Simulation summary

monoclinic Cd7 Se5 Te3 Zn1 (Pm), As substitutional on Se (site 2 of 5), 1 of 10 replaced by LDA (remark: doubtful) -> total spin magnetic moment of the cell 0.333 μ_B, maximum local spin moment 0.160 μ_B
monoclinic Br6 Mn1 V2 (C2/m), neutral Br monovacancy (next to 1 Mn and 2 V), 27-atom simulation cell by r2SCAN+rVV10 (remark: not the ground state) -> total spin magnetic moment of the cell 34 μ_B, maximum local spin moment 4.634 μ_B
orthorhombic sodium iodate (NaIO3) (Pnma), neutral Na monovacancy, 40-atom simulation cell by GGA-PBEsol -> total spin magnetic moment of the cell 1 μ_B, maximum local spin moment 0.405 μ_B
PtTeCl2 (P21/m), Sb substituting for Pt, 1 in 8 by r2SCAN+rVV10 -> total spin magnetic moment of the cell 1 μ_B, maximum local spin moment 0.156 μ_B